Relaxed structures from a DFT study of interstitial O near the interface of amorphous ZrO2 on amorphous Al2O3

They can include metastable forms and reference structures, such as a clean host or a free molecule. Learned potentials proposed many of the starting structures, and made any amorphous part.

A periodic cell (Al52O159Zr40, charge +1, net moment 1 μB), relaxed in r2SCAN:
251
Lattice="11 0 0 0 11 0 0 0 23.5601" pbc="T T T"
O 0.718 4.459 0.167
Zr 0.024 6.501 0.198
Al 3.222 7.058 0.267
Zr 1.119 9.427 0.323
Zr 4.628 2.185 0.454
O 9.587 3.055 0.531
O 7.095 7.22 0.507
O 2.364 0.07 0.63
O 3.741 5.345 0.603
Zr 8.09 1.768 0.823
O 8.792 10.874 0.981
O 10.073 8.221 1.051
Zr 8.03 8.896 1.061
Zr 4.494 9.932 1.172
O 1.658 7.496 1.327
O 0.886 1.896 1.648
O 7.421 4.936 1.587
O 4.392 7.702 1.554
O 6.369 9.845 1.831
Zr 5.357 5.727 1.948
O 4.357 0.991 2.03
O 4.995 3.585 2.03
O 10.197 5.787 2.111
Zr 0.03 3.739 2.171
O 0.746 9.788 2.363
O 6.987 1.486 2.576
Zr 2.065 0.544 2.786
O 3.333 9.809 2.833
O 1.625 4.3 3.09
Zr 10.632 8.086 3.054
O 8.514 8.986 3.116
Zr 8.327 5.305 3.375
O 6.669 6.666 3.38
Zr 2.98 7.87 3.38
O 3.946 6.072 3.454
Zr 5.194 2.303 3.602
O 9.512 3.568 3.587
Zr 7.358 10.711 3.652
O 1.202 7.082 3.968
O 9.09 0.724 4.146
O 3.294 1.546 4.129
O 6.947 3.868 4.195
O 9.372 6.944 4.377
O 0.97 0.731 4.478
O 5.971 9.44 4.49
O 4.42 3.809 4.729
Zr 2.685 4.896 4.657
Zr 7.454 7.877 4.901
Zr 8.37 2.477 5.009
O 10.843 8.968 4.975
O 6.525 1.323 5.113
O 3.4 8.258 5.311
Zr 10.39 10.843 5.516
O 8.359 9.746 5.595
O 1.785 3.342 5.667
O 7.518 5.93 5.7
Zr 2.355 1.371 5.999
Zr 5.84 4.684 5.993
Zr 10.916 7.127 6.035
O 1.599 5.876 6.157
Zr 4.77 9.399 6.226
O 4.172 0.371 6.293
O 10.011 1.939 6.284
O 10.186 5.169 6.296
O 4.153 5.813 6.475
O 7.687 3.428 6.7
O 6.523 8.26 6.698
O 1.306 10.836 6.776
O 4.852 3.211 7.207
Zr 0.724 4.113 7.235
O 1.085 8.067 7.44
Zr 5.749 1.39 7.491
Zr 8.486 5.243 7.543
Zr 2.878 6.891 7.649
O 9.329 7.347 7.62
Zr 7.821 9.67 7.591
O 9.916 10.431 7.556
O 7.774 0.789 7.695
O 1.549 2.304 7.932
O 5.827 10.319 7.949
O 6.424 5.269 7.977
O 3.756 8.723 8.023
Zr 9.538 1.611 8.273
O 9.982 3.739 8.423
O 1.545 5.454 8.544
Zr 0.736 9.857 8.451
O 3.987 1.003 8.866
Zr 5.072 4.223 9.033
O 6.174 2.429 9.244
O 4.084 6.068 9.429
O 10.968 0.718 9.527
O 8.406 9.32 9.512
O 8.589 5.605 9.569
Zr 4.309 10.059 9.576
Zr 2.251 1.779 9.784
O 3.198 3.644 9.805
O 2.183 10.44 9.823
Zr 9.456 7.469 9.912
O 0.055 8.723 10.049
O 8.926 2.197 10.141
O 5.8 8.521 10.177
O 2.277 7.428 10.303
Zr 2.104 5.369 10.506
O 0.783 3.748 10.628
Zr 9.59 4.083 10.63
O 5.843 10.986 10.678
Zr 5.64 1.919 11.138
O 5.594 4.078 11.077
O 10.642 6.104 11.091
Zr 4.489 7.283 11.075
Zr 7.29 9.649 11.202
O 3.725 1.559 11.449
Zr 10.168 0.874 11.474
O 3.684 9.138 11.46
O 8.455 7.875 11.607
Zr 1.565 8.987 11.566
O 1.284 1.466 11.739
O 8.195 0.389 11.951
O 8.247 4.5 12.161
O 3.255 5.954 12.212
O 6.173 6.597 12.218
O 10.174 2.753 12.294
Al 0.877 3.207 12.348
Al 6.52 4.864 12.293
O 10.933 10.13 12.304
Al 2.723 1.26 12.899
Al 10.77 6.339 12.863
O 6.461 2.155 12.97
O 1.135 7.511 13.015
Al 7.552 7.387 13.129
O 0.691 4.841 13.18
O 6.965 9.139 13.178
O 2.114 10.492 13.395
Al 8.103 1.375 13.542
O 2.248 2.972 13.477
O 9.112 6.368 13.701
Al 2.749 6.665 13.793
O 4.186 0.727 13.909
O 9.79 0.753 13.879
Al 8.41 4.6 14.146
O 6.623 4.675 14.059
O 3.563 8.244 14.143
Al 0.309 10.697 14.051
Al 5.614 1.575 14.431
O 8.647 2.867 14.469
Al 3.561 10.052 14.454
O 7.013 0.503 14.737
O 4.378 5.92 14.672
Al 1.536 4.191 14.773
O 6.773 7.368 14.92
Al 6.858 9.73 14.851
O 0.879 1.271 14.951
Al 10.232 2.171 15.065
O 1.929 5.943 15.234
Al 4.912 7.583 15.182
Al 5.39 4.664 15.304
O 10.848 9.704 15.449
O 10.857 3.886 15.471
O 5.181 9.545 15.458
O 5.225 2.871 15.567
O 8.245 9.216 15.821
Al 2.246 1.443 16.024
O 2.47 3.316 16.037
O 8.447 5.256 15.969
O 3.012 10.787 16.003
Al 8.219 7.351 16.078
O 9.992 7.135 16.41
O 9.676 1.262 16.49
Al 9.346 10.46 16.535
Al 10.268 5.238 16.598
Al 0.063 8.511 16.747
O 4.28 7.422 16.849
Al 2.304 6.375 16.973
O 5.846 4.931 17.059
Al 4.349 10.339 17.184
Al 5.5 2.458 17.32
O 5.252 0.79 17.422
O 1.653 8.032 17.424
O 7.247 2.893 17.518
Al 7.635 4.703 17.49
O 0.749 5.584 17.518
O 2.295 1.691 17.719
Al 8.514 1.696 17.71
O 7.352 7.178 17.662
O 8.001 0.025 17.764
Al 2.472 3.522 17.845
O 10.299 9.721 17.867
O 3.192 5.244 18.026
Al 5.602 7.632 17.991
O 9.616 4.413 18.108
O 5.529 9.366 18.205
O 4.334 3.18 18.532
Al 4.869 4.984 18.613
O 3.023 10.211 18.59
Al 6.911 10.243 18.861
Al 2.141 8.746 18.986
Al 2.333 0.728 19.12
O 1.188 3.639 19.108
Al 0.14 5.126 19.191
O 7.63 5.139 19.238
O 9.111 2.058 19.293
O 5.285 6.578 19.341
Al 8.053 6.968 19.417
Al 10.566 10.406 19.498
O 0.633 0.791 19.599
O 7.747 8.873 19.634
O 9.787 6.823 19.671
Al 8.815 3.834 19.751
O 0.652 9.059 19.899
O 6.67 0.424 20.235
O 1.136 6.249 20.205
O 3.031 7.931 20.246
O 2.677 1.954 20.33
Al 0.865 2.445 20.384
O 5.307 4.386 20.413
Al 3.93 3.154 20.517
Al 0.034 7.575 20.638
Al 8.25 1.282 20.69
O 10.301 4.123 20.729
O 9.414 10.823 20.733
O 7.788 3.052 20.99
Al 2.697 6.253 21.044
Al 5.762 6.03 21.114
O 7.262 6.982 21.102
O 3.562 10.503 21.231
Al 7.271 8.711 21.324
O 2.952 4.452 21.352
Al 5.38 0.288 21.527
Al 4.03 8.619 21.549
O 5.638 9.383 21.509
O 5.017 2.152 21.567
O 2.362 10.817 21.732
Al 6.342 3.428 21.821
O 4.366 6.849 21.927
O 0.449 2.389 22.125
O 0.127 8.036 22.35
O 8.274 1.088 22.456
O 6.421 5.05 22.525
Al 10.329 3.804 22.58
O 8.339 9.25 22.577
Al 9.372 10.714 22.594
O 1.976 6.295 22.707
O 9.407 5.46 22.93
Al 2.487 4.484 23.133
O 0.068 10.956 23.096
O 3.208 8.796 23.179
O 5.16 0.266 23.282
O 2.769 2.709 23.433
Al 1.285 1.446 23.462
O 6.521 2.714 23.501
Al 7.732 5.673 23.519

A periodic cell (Al52O159Zr40, charge -1, net moment 1 μB), relaxed in r2SCAN:
251
Lattice="11 0 0 0 11 0 0 0 23.5601" pbc="T T T"
O 0.707 4.493 0.142
Al 3.281 7.095 0.113
Zr 0.014 6.543 0.154
Zr 4.645 2.198 0.372
Zr 1.135 9.439 0.405
O 9.621 3.11 0.549
O 7.077 7.246 0.518
O 2.327 0.128 0.593
O 3.72 5.377 0.569
Zr 8.168 1.771 0.847
O 10.096 8.275 1.047
Zr 4.489 9.984 1.026
Zr 8.036 8.909 1.071
O 1.649 7.511 1.307
O 4.383 7.733 1.441
O 8.62 10.912 1.447
O 7.436 4.973 1.582
O 0.854 1.917 1.666
O 6.317 9.817 1.758
Zr 5.348 5.757 1.891
O 4.387 1.024 1.965
O 5.01 3.633 1.992
O 10.219 5.849 2.118
Zr 0.019 3.788 2.163
O 0.766 9.783 2.411
O 6.989 1.594 2.607
O 3.332 9.838 2.703
Zr 2.097 0.573 2.767
O 1.63 4.304 3.092
Zr 10.643 8.022 3.057
O 8.499 8.903 3.124
Zr 2.974 7.903 3.257
Zr 8.294 5.316 3.386
O 3.941 6.111 3.392
O 6.651 6.671 3.386
Zr 7.439 10.757 3.488
Zr 5.207 2.358 3.57
O 9.502 3.58 3.57
O 1.244 7.043 3.946
O 3.319 1.567 4.102
O 9.112 0.723 4.181
O 6.951 3.903 4.218
O 9.387 6.923 4.4
O 1.006 0.727 4.48
O 6.047 9.517 4.454
Zr 2.683 4.966 4.632
O 4.422 3.87 4.714
Zr 7.46 7.917 4.88
Zr 8.358 2.478 5.02
O 10.887 8.944 4.971
O 6.526 1.386 5.128
O 3.432 8.371 5.162
Zr 10.422 10.823 5.521
O 8.444 9.697 5.624
O 1.832 3.371 5.668
O 7.506 5.961 5.733
Zr 2.371 1.386 5.987
Zr 5.824 4.721 6.014
Zr 10.918 7.129 6.061
O 1.611 5.896 6.181
Zr 4.783 9.427 6.153
O 4.185 0.396 6.269
O 10.036 1.943 6.283
O 10.196 5.16 6.298
O 4.166 5.892 6.456
O 7.709 3.439 6.714
O 6.517 8.297 6.674
O 1.326 10.844 6.787
O 4.863 3.224 7.223
Zr 0.739 4.111 7.227
Zr 5.763 1.395 7.492
Zr 8.488 5.237 7.543
O 1.104 8.072 7.458
O 9.366 7.329 7.638
Zr 7.828 9.688 7.578
O 9.942 10.439 7.57
O 7.798 0.8 7.682
Zr 2.885 6.887 7.703
O 1.54 2.304 7.933
O 5.833 10.339 7.941
O 6.422 5.25 8.011
O 3.764 8.73 7.977
Zr 9.578 1.605 8.268
O 10.003 3.734 8.429
Zr 0.756 9.861 8.464
O 1.537 5.443 8.559
O 3.942 0.976 8.831
Zr 5.103 4.162 9.084
O 6.148 2.363 9.298
O 4.102 6.035 9.441
O 10.993 0.713 9.547
O 8.411 9.304 9.501
O 8.601 5.593 9.57
Zr 4.309 10.053 9.554
Zr 2.252 1.767 9.795
O 3.205 3.635 9.8
O 2.19 10.419 9.846
Zr 9.476 7.455 9.905
O 8.949 2.181 10.134
O 0.073 8.704 10.052
O 5.8 8.505 10.161
O 2.307 7.417 10.28
Zr 2.118 5.345 10.512
O 0.816 3.715 10.635
Zr 9.616 4.066 10.622
O 5.815 10.955 10.692
O 5.597 4.016 11.132
O 10.669 6.071 11.082
Zr 4.489 7.277 11.078
Zr 7.286 9.631 11.189
Zr 5.679 1.87 11.284
Zr 10.152 0.878 11.5
O 3.735 1.567 11.46
O 3.688 9.122 11.469
O 8.472 7.848 11.589
Zr 1.564 8.972 11.586
O 1.297 1.448 11.76
O 8.148 0.411 11.939
O 8.253 4.457 12.134
O 3.262 5.926 12.208
O 6.191 6.584 12.187
O 10.189 2.76 12.29
Al 6.541 4.857 12.29
O 10.917 10.113 12.291
Al 0.899 3.18 12.363
Al 2.755 1.231 12.93
Al 10.791 6.29 12.859
O 1.137 7.47 13.013
O 6.393 2.068 13.134
Al 7.577 7.352 13.118
O 0.719 4.804 13.189
O 7.017 9.107 13.157
O 2.09 10.468 13.371
O 2.231 2.911 13.538
Al 8.043 1.339 13.583
O 9.134 6.319 13.677
O 9.795 0.758 13.843
Al 2.758 6.595 13.812
O 4.2 0.652 13.907
O 6.67 4.729 14.043
Al 8.435 4.568 14.146
O 3.505 8.2 14.147
Al 0.3 10.682 14.054
Al 3.534 10.007 14.434
O 8.632 2.836 14.477
O 4.398 5.935 14.653
O 7.085 0.395 14.781
Al 5.556 1.399 14.766
Al 1.531 4.078 14.834
O 6.795 7.369 14.91
Al 6.875 9.635 14.852
O 0.838 1.206 15.057
Al 10.208 2.129 15.083
Al 4.893 7.596 15.193
Al 5.448 4.721 15.293
O 1.958 5.817 15.252
O 5.171 9.483 15.373
O 10.801 9.649 15.389
O 5.211 2.997 15.524
O 10.816 3.852 15.459
O 8.238 9.164 15.879
O 8.429 5.227 15.976
O 2.941 10.692 15.962
Al 8.218 7.311 16.104
Al 2.168 1.299 16.217
O 2.354 3.173 16.163
O 9.997 7.083 16.381
O 9.622 1.24 16.51
Al 10.232 5.189 16.606
Al 9.284 10.442 16.57
O 5.216 0.867 16.692
Al 0.054 8.478 16.683
O 4.36 7.408 16.872
Al 2.221 6.236 16.995
O 5.87 4.949 17.073
Al 4.333 10.366 17.152
Al 5.461 2.499 17.252
O 1.615 7.906 17.336
Al 7.638 4.678 17.525
O 0.695 5.483 17.547
O 7.213 2.856 17.561
O 7.38 7.155 17.687
O 7.981 0.026 17.841
Al 8.509 1.691 17.776
O 10.337 9.715 17.818
O 2.498 1.529 17.909
Al 2.519 3.365 17.95
Al 5.654 7.706 18.001
O 9.549 4.356 18.099
O 3.175 5.189 18.072
O 5.638 9.461 18.091
O 3.005 10.034 18.388
O 4.393 3.176 18.541
Al 4.891 5.033 18.622
Al 2.159 8.64 18.87
Al 6.941 10.248 18.996
O 1.139 3.521 19.121
Al 0.132 5.026 19.225
O 9.152 2.07 19.346
O 7.604 5.114 19.279
Al 2.792 0.53 19.443
O 5.342 6.643 19.358
Al 10.746 10.373 19.419
O 4.658 0.575 19.516
Al 8.002 6.942 19.473
O 0.893 0.63 19.697
O 9.734 6.82 19.654
O 7.688 8.809 19.698
Al 8.799 3.84 19.793
O 0.691 8.949 19.82
O 1.102 6.198 20.189
O 3.037 7.846 20.156
O 6.892 0.35 20.442
Al 0.976 2.276 20.381
O 5.307 4.46 20.408
O 2.708 2.028 20.512
Al 3.962 3.212 20.57
Al 0.003 7.533 20.589
O 9.528 10.77 20.597
O 10.243 4.235 20.747
Al 8.357 1.282 20.777
Al 2.665 6.272 21.018
O 3.436 10.516 20.983
O 7.847 3.042 21.089
Al 5.702 6.086 21.169
O 7.261 6.957 21.213
Al 5.176 0.299 21.269
O 2.969 4.515 21.366
Al 7.213 8.71 21.397
Al 3.905 8.792 21.418
O 5.59 9.341 21.528
O 5.032 2.287 21.654
Al 6.382 3.448 21.871
O 4.304 6.931 21.965
O 0.41 2.384 22.1
O 0.035 8.052 22.295
Al 9.553 10.586 22.338
O 8.598 1.041 22.539
Al 10.322 3.829 22.556
O 6.345 5.057 22.596
O 8.35 9.313 22.605
O 1.932 6.341 22.677
O 9.386 5.489 22.947
O 5.055 0.303 23.131
Al 2.472 4.514 23.126
O 3.096 8.872 23.1
O 0.085 10.922 23.095
Al 1.262 1.504 23.484
O 2.742 2.747 23.456
O 6.608 2.663 23.521
Al 7.715 5.711 23.505

A periodic cell (Al52O159Zr40, charge -1, net moment 1 μB), relaxed in r2SCAN:
251
Lattice="11 0 0 0 11 0 0 0 23.5601" pbc="T T T"
O 0.707 4.497 0.136
Al 3.277 7.116 0.104
Zr 0.018 6.547 0.161
Zr 4.638 2.252 0.423
Zr 1.123 9.454 0.403
O 9.616 3.087 0.523
O 7.109 7.273 0.486
O 2.322 0.14 0.582
O 3.717 5.39 0.56
Zr 8.136 1.779 0.824
Zr 4.498 9.974 1.048
O 10.113 8.283 1.062
Zr 8.057 8.926 1.088
O 1.666 7.527 1.288
O 4.389 7.746 1.43
O 8.617 10.93 1.424
O 7.439 4.992 1.588
O 0.864 1.93 1.666
O 6.321 9.812 1.785
Zr 5.349 5.769 1.883
O 4.337 1.066 1.994
O 5.009 3.656 2.01
O 10.227 5.854 2.117
Zr 0.014 3.795 2.159
O 0.783 9.791 2.411
O 6.957 1.596 2.567
O 3.349 9.851 2.711
Zr 2.109 0.589 2.772
O 1.622 4.304 3.092
Zr 10.652 8.024 3.068
O 8.514 8.925 3.133
Zr 2.982 7.909 3.259
Zr 8.286 5.322 3.401
O 3.945 6.118 3.386
O 6.654 6.691 3.375
Zr 7.426 10.779 3.494
Zr 5.204 2.364 3.596
O 9.498 3.584 3.565
O 1.26 7.038 3.932
O 3.323 1.575 4.131
O 9.115 0.726 4.171
O 6.948 3.9 4.221
O 9.393 6.929 4.4
O 1.011 0.732 4.481
O 6.054 9.526 4.467
Zr 2.674 4.978 4.631
O 4.417 3.885 4.718
Zr 7.465 7.929 4.879
Zr 8.372 2.481 5.02
O 10.904 8.941 4.975
O 6.544 1.369 5.083
O 3.44 8.381 5.157
Zr 10.429 10.824 5.519
O 8.46 9.694 5.631
O 1.835 3.379 5.665
O 7.51 5.958 5.715
Zr 2.374 1.388 6.001
Zr 5.819 4.732 6.02
Zr 10.913 7.131 6.076
O 1.611 5.904 6.185
Zr 4.786 9.428 6.166
O 4.195 0.398 6.284
O 10.043 1.939 6.276
O 10.201 5.153 6.289
O 4.165 5.9 6.463
O 7.718 3.435 6.712
O 6.525 8.296 6.675
O 1.332 10.838 6.785
O 4.877 3.221 7.224
Zr 0.746 4.112 7.229
Zr 5.756 1.39 7.529
Zr 8.495 5.226 7.535
O 1.106 8.074 7.467
O 9.377 7.32 7.625
Zr 7.835 9.691 7.58
O 9.95 10.445 7.573
O 7.798 0.801 7.676
Zr 2.882 6.89 7.72
O 1.556 2.303 7.925
O 6.427 5.252 8.005
O 3.766 8.732 7.982
O 5.842 10.33 7.957
Zr 9.585 1.601 8.263
O 10.012 3.727 8.422
Zr 0.768 9.864 8.474
O 1.532 5.444 8.564
O 3.962 0.975 8.846
Zr 5.108 4.167 9.09
O 6.158 2.367 9.313
O 4.111 6.035 9.443
O 0.015 0.721 9.539
O 8.428 9.288 9.49
O 8.61 5.584 9.555
Zr 4.318 10.046 9.571
Zr 2.25 1.771 9.804
O 3.208 3.639 9.779
Zr 9.497 7.438 9.895
O 2.203 10.422 9.85
O 8.956 2.171 10.12
O 0.084 8.704 10.058
O 5.808 8.498 10.165
O 2.312 7.412 10.272
Zr 2.117 5.339 10.516
O 0.836 3.687 10.629
Zr 9.607 4.054 10.622
O 5.821 10.946 10.716
O 5.57 4.015 11.137
O 10.686 6.04 11.067
Zr 4.5 7.265 11.085
Zr 7.307 9.617 11.179
Zr 5.668 1.868 11.292
Zr 10.174 0.864 11.493
O 3.721 1.585 11.454
O 3.695 9.11 11.476
O 8.487 7.805 11.563
Zr 1.575 8.957 11.602
O 1.302 1.433 11.77
O 8.175 0.406 11.914
O 8.23 4.444 12.122
O 3.259 5.925 12.209
O 6.191 6.566 12.196
O 10.186 2.759 12.27
Al 6.517 4.83 12.314
O 10.941 10.106 12.297
Al 0.901 3.162 12.363
Al 10.792 6.266 12.847
Al 2.772 1.219 12.939
O 1.121 7.457 12.997
O 6.415 2.107 13.116
Al 7.6 7.322 13.113
O 7.099 9.081 13.128
O 0.731 4.789 13.177
O 2.106 10.483 13.424
Al 8.078 1.365 13.536
O 2.213 2.885 13.565
O 9.148 6.279 13.668
O 9.839 0.784 13.815
Al 2.762 6.594 13.82
O 4.234 0.667 13.878
O 6.643 4.686 14.065
Al 0.319 10.689 14.062
Al 8.415 4.567 14.16
O 3.453 8.197 14.172
O 8.643 2.841 14.465
Al 3.593 10.02 14.479
O 7.153 0.401 14.695
O 4.387 5.925 14.659
Al 5.596 1.416 14.762
Al 1.509 4.089 14.827
Al 6.91 9.663 14.793
O 6.831 7.316 14.885
O 0.824 1.2 15.115
Al 10.206 2.135 15.088
O 1.928 5.828 15.243
Al 4.907 7.599 15.166
O 5.228 9.428 15.213
Al 5.417 4.692 15.332
O 10.782 9.657 15.386
O 10.806 3.858 15.456
O 5.156 2.978 15.63
O 8.229 9.174 15.866
O 8.415 5.201 15.995
O 3.016 10.763 16.014
Al 8.185 7.33 16.12
Al 2.184 1.34 16.205
O 2.317 3.202 16.187
O 9.964 7.085 16.394
O 5.373 0.761 16.471
O 9.577 1.252 16.498
Al 9.276 10.451 16.546
Al 10.203 5.179 16.613
Al 0.018 8.487 16.683
O 4.365 7.457 16.85
Al 2.176 6.279 16.97
O 5.882 5.051 17.063
O 1.577 7.929 17.343
Al 4.322 10.563 17.34
Al 5.36 2.267 17.395
Al 7.588 4.611 17.504
O 0.675 5.483 17.543
O 7.117 2.815 17.611
O 7.361 7.269 17.714
O 7.984 0.001 17.842
Al 8.454 1.683 17.759
O 10.328 9.742 17.814
O 2.548 1.579 17.929
Al 2.525 3.483 17.951
Al 5.619 7.748 18.003
O 9.552 4.311 18.096
O 3.153 5.292 18.054
O 5.583 9.506 18.192
O 2.923 10.055 18.443
O 4.337 3.321 18.552
Al 4.884 5.096 18.58
O 4.579 0.92 18.705
Al 2.107 8.642 18.891
Al 6.992 10.192 18.997
O 1.165 3.544 19.139
Al 0.118 5.04 19.228
O 7.604 5.12 19.232
O 9.096 2.061 19.329
O 5.321 6.673 19.372
Al 10.729 10.408 19.413
Al 2.845 0.519 19.502
Al 7.992 6.934 19.458
O 9.729 6.799 19.648
O 0.913 0.642 19.711
Al 8.791 3.84 19.773
O 7.698 8.806 19.783
O 0.64 8.968 19.838
O 1.108 6.226 20.172
O 3.019 7.915 20.195
O 6.725 0.396 20.334
Al 1.016 2.289 20.389
O 5.349 4.466 20.44
O 2.752 2.019 20.519
Al 3.985 3.236 20.54
Al 10.98 7.534 20.596
O 9.473 10.807 20.568
Al 8.269 1.293 20.74
O 10.236 4.234 20.737
O 3.709 10.591 20.889
Al 2.67 6.309 21.012
O 7.832 3.06 21.082
Al 5.691 6.088 21.187
O 7.275 6.903 21.213
O 2.981 4.535 21.341
Al 3.947 8.851 21.428
Al 5.262 0.28 21.461
Al 7.243 8.636 21.485
O 5.061 2.236 21.589
O 5.66 9.328 21.737
Al 6.359 3.476 21.852
O 4.304 6.952 21.962
O 0.426 2.397 22.093
O 0.032 8.044 22.302
Al 9.533 10.619 22.317
O 8.476 1.009 22.501
Al 10.32 3.837 22.547
O 6.317 5.071 22.636
O 8.414 9.291 22.616
O 1.933 6.344 22.668
O 9.389 5.487 22.947
Al 2.473 4.533 23.107
O 3.096 8.904 23.087
O 0.065 10.943 23.078
O 5.128 0.357 23.244
O 2.748 2.766 23.441
Al 1.264 1.52 23.487
O 6.583 2.703 23.508
Al 7.718 5.716 23.505
